Computed values

In2GaAlSb4 [P1], gallium-site mercury (Hg_Ga), 1 in 4; GGA-PBE (remark: doubtful); energy of substitution: 0.8 eV